harmonic transition-state theory on rev-vdW-DF2 predicts that the reaction Ni(CH2CHCH2)(Cp)* → Ni(CH2CHCH2)* + (Cp)* on Si-terminated NiSi2(111) precovered with 5.2 CH3 per nm² (1.15 nm² cell) (remark: this method missed its lab check on clean surfaces' barriers; DFT didn't follow the whole path; may be too fast, as any rise to the separated fragments isn't counted) has a log10 kf(200 °C) in s⁻¹ of 6.6, a log10 kf(300 °C) in s⁻¹ of 7.9, a log10 kf(400 °C) in s⁻¹ of 8.9 and a decadic logarithm of the reactive sticking coefficient at 300 °C in the absence of blocking by the layer of -5.4.
optB88-vdW//rev-vdW-DF2 gives O₂(ads) → 2 O(ads) on Rh(111) covered with 9.9 CO nm⁻² (supercell area of 1.01 nm²) (remark: not checked against measurements) a ΔE_rxn (species adsorbed separately) of -2.30 eV.